Computed values

gas-phase dissociative ionization e⁻ + BCl2(iPr-amd) → BCl(iPr-amd)⁺ + Cl + 2 e⁻, iPr-amd: N,N'-diisopropylacetamidinato / B2GP-PLYP-D3(BJ)//ωB97X-D3(BJ) (remark: not checked against measurements) / 0 K thermochemical threshold energy 9.63 eV